Computed values

DD-PBE0 on HSE06 geometries predicts that S on As's site next to interstitial H in zinc-blende GaAs (space group F-43m) (charge +1, spin 1/2, about C3v symmetry, nucleus: S with 1 H at 1.60 Å and 3 Ga at 2.45 Å, part of the defect and with the most spin) (remark: this charge is never the stable one; the isotropic part lacks core polarization) has an isotropic component of the sulfur-33 hyperfine interaction of 72.5 MHz and a ³³S axial hyperfine coupling constant b (where A∥ = a + 2b) of 30.6 MHz. r²SCAN+rVV10 predicts that (001)-oriented polar orthorhombic Hf₀.₅Zr₀.₅O₂ (space group Pca2_1) between short-circuited titanium-terminated TiN(111) electrodes (8 cation planes thick, ordered alloy, rock-salt TiN strained to fit the film, abrupt single-domain model, polarization counted from cubic fluorite, polarized from bottom to top, with one added H atom in the bottom electrode, one per 79 Å², neutral cell, planes counted from the interface that the polarization points away from) (remark: not checked against measurements; the film became distorted at an interface) has a layer-resolved defect-induced band shift vs. E_F (cation layer 1) of 0.00 eV, a layer-resolved defect-induced band shift vs. E_F (cation layer 2) of -0.02 eV, a layer-resolved defect-induced band shift vs. E_F (cation layer 3) of -0.02 eV, a layer-resolved defect-induced band shift vs. E_F (cation layer 4) of -0.02 eV, a layer-resolved defect-induced band shift vs. E_F (cation layer 5) of -0.02 eV and a layer-resolved defect-induced band shift vs. E_F (cation layer 6) of -0.02 eV. r2SCAN predicts that cubic CaO (quicklime) (space group Fm-3m, no. 225) (in tension along [111], other stresses relaxed) (remark: past the first instability in r2SCAN) has a transverse strain ε_[1-10] under an applied tensile strain of 50% of 3.6 %. ωB97M-V/SMD//B3LYP-D4 predicts that W-N bond breaking at the oxidized surface of tungsten nitride (modeled by the cluster WO₂(OH)-NHWO₂OH) by an aqueous F⁻ etchant (3 further explicit waters, etchant at 1 mol/L, a path on which the metal first binds the new group) (remark: this method missed its lab check; includes the metal's uptake of water; the metal may hold too few waters; forms with a further bridge, which can be much lower, were left out) has a G(reactant complex) − G(separated reactants) at 25 °C of -56.4 kJ/mol, a first transition-state free energy with respect to infinitely separated reactants (tungsten–fluorine bond formation and hydrogen transfer, 25 °C) of -35.3 kJ/mol, a Gibbs energy with respect to the infinitely separated reactants of the intermediate with the bond intact and a new group other than water coordinated to the metal at 25 °C of -90.4 kJ/mol, a ΔG_TS2 relative to the free reactants (W-N breaking, T = 25 °C) of -56.4 kJ/mol and a Gibbs free energy of the product complex relative to the separated reactants at 25 °C of -118.1 kJ/mol. r2SCAN gives interstitial H in amorphous In-Ge oxide (In:Ge = 5:1) (155-atom sample no. 1) (remark: a learned potential made the glass; the activation energy is too high, to judge by measurements on In-Ga-Zn oxides) a percolation barrier for migration, referenced to the deepest site, charge +1 of 0.94 eV. rev-vdW-DF2 predicts that MoCl₄ adsorbed on the silicon-terminated (112) face of tetragonal MoSi₂ already covered with 19.4 molybdenum atoms per square nanometer (1.24 nm² cell) (remark: this method missed its lab check on clean surfaces; an adsorbed state may be short-lived; it may split as it lands) has an adsorbate binding energy (negative = attractive) of -7.44 eV. HSE06 gives a complex of Y substituting for Zr and a vacancy on the O sublattice (Y_Zr–V_O) in ordered Hf₀.₅Zr₀.₅O₂ (space group Pc, no. 7) (polar orthorhombic phase, Hf and Zr in alternate (001) planes, charge 0, spin 1/2, on the O site with 1 Hf and 2 Zr at a mean 2.11 Å, about C1 symmetry, nucleus: O with 2 Zr at 2.06 to 2.28 Å and 2 Hf at 2.13 to 2.25 Å, 5.48 Å from the atom with the most spin) an isotropic hyperfine interaction with the oxygen-17 nucleus of -9.77 MHz, an electron–nuclear dipolar coupling constant T for ¹⁷O (A∥ = A_iso + 2T) of -1.64 MHz, a ¹⁷O quadrupolar coupling constant C_Q of -1.12 MHz, an electric field gradient asymmetry parameter of 0.25, a Voronoi spin population of the atom of 0.010 electrons and a site-projected net spin of s character (PAW sphere) of 0.001 electrons. r2SCAN predicts that an O atom (bonded to 1 In, 1 Ga and 2 Zn at 1.88 to 2.38 Å) in amorphous InGaZnO_x (In/Ga/Zn molar ratio 3/2/1) (defect-free, quenched sample 6) (remark: such values missed their lab check; a learned potential made the glass) has a NQCC C_Q for ¹⁷O of -3.08 MHz and a quadrupolar asymmetry parameter η_Q of 0.45. HSE06 on r²SCAN geometries gives the 48 Ga atoms in amorphous In-Ga-Zn oxide (In:Ga:Zn = 1:4:1) (defect-free, quenched sample 5) (remark: such values missed their lab check; a learned potential made the glass) a mean absolute ⁷¹Ga quadrupolar coupling constant C_Q over all sites of 16.4 MHz, a magnitude of the ⁷¹Ga quadrupole coupling constant C_Q averaged over the 30 atoms with 4 O nearest neighbors of 16.8 MHz and a magnitude of the ⁷¹Ga quadrupole coupling constant C_Q averaged over the 17 atoms with 5 O nearest neighbors of 16.0 MHz. PBEsol on HSE06 geometries gives B on Al's site next to Li on Al's site in wurtzite AlN (space group P63mc) (charge -1, spin 1/2, about C1 symmetry, nucleus: N with 1 B at 1.67 Å and 3 Al at 1.93 to 1.94 Å, 2.5 Å from the atom with the most spin) an isotropic hyperfine parameter A_iso of ¹⁴N of 12.3 MHz, a ¹⁴N anisotropic hyperfine constant b (A∥ = a + 2b) of 5.44 MHz, a C_Q(¹⁴N) of 1.54 MHz and a Voronoi spin population of the atom of 0.104 electrons. PBEsol on rescaled r²SCAN geometries predicts that a freestanding 0.44 nm thick membrane with (110) surface orientation, made of tetragonal Al3 Ru2 (space group I4/mmm, no. 139) (2 atomic layers, 300 K, current along [1-10]) (remark: not checked against measurements; functionals differ widely on its moments) has a ballistic conductance per unit width at E − E_F = -0.2 eV of 6.12 G₀/nm, a ballistic conductance per unit width at E − E_F = -0.1 eV of 6.12 G₀/nm, a ballistic conductance per unit width at E − E_F = +0.1 eV of 5.09 G₀/nm and a ballistic conductance per unit width at E − E_F = +0.2 eV of 4.54 G₀/nm. binary-encounter-Bethe (BEB) theory on G0W0 levels//ωB97X-D3(BJ) predicts that gaseous SnCl(NMe2)2 (name: chlorobis(dimethylamido)tin) (remark: this method missed its lab check) has a maximum of the total ionization cross section σ_ion(E) for electron collisions of 25.3 Å². DD-r²SCAN predicts that a complex of Nb substituting for Hf and Si substituting for Hf (Nb_Hf–Si_Hf) in baddeleyite-type hafnia (net spin 1 μB at charge 0 and 2 μB at charge -1, in a metastable form at charge -1) has a configuration-coordinate difference ΔQ between the q = 0 and q = -1 equilibrium geometries of 1.51 amu^½ Å and a max. atomic displacement, 0/-1 of 0.14 angstrom. r2SCAN gives Mn substituting for Al (Mn_Al) in CuAu-ordered Ga₀.₅Al₀.₅As (space group P-4m2, no. 115) (an ordered alloy) a number of unpaired electrons per defect of charge +1 of 3, a number of unpaired electrons per defect of charge 0 of 4, a number of unpaired electrons per defect of charge -1 of 5, a local magnetic moment on the Mn atom in charge state +1, within its PAW sphere of 3.77 μ_B, a local magnetic moment on the Mn atom in charge state 0, within its PAW sphere of 4.04 μ_B and a local magnetic moment on the Mn atom in charge state -1, within its PAW sphere of 4.22 μ_B. r²SCAN+rVV10 predicts that a 6-atom Au cluster on α-cristobalite SiO2(101) with 2.4 OSiMe3 and 2.4 OH per nm² (lowest flat-lying form) (remark: may include a change of the surface itself; an atom lies within the surface; the flat form may be barely stable, or a saddle; the flat form isn't level) has a shortest intracluster Au–Au distance of 2.57 angstrom, a shortest interatomic distance to H in the surface of 2.39 angstrom, an overall charge state of the cluster from Bader charge analysis of -0.02 e, a m_s of the cluster (Hirshfeld, net) of 0.0 μ_B and a cluster adhesion energy referenced to the unrelaxed gas-phase cluster in its supported shape (positive means bound) of 1.54 eV. RPBE predicts that a 2-atom Rh cluster on bare IrO2(110) (lowest form found, unreacted with the surface) (remark: the same calculation in r2SCAN+rVV10 missed its lab check; may include a change of the surface itself; the thin slab distorts) has a −E_form per atom of the adsorbed cluster, relative to isolated adatoms (positive = stable) of 0.55 eV, an adatom detachment energy (one atom, final state an isolated adatom) of 1.10 eV, a formation energy per atom with respect to bulk metal of 1.27 eV and a cluster binding energy per atom with respect to atoms in vacuum (> 0 if bound) of 3.71 eV.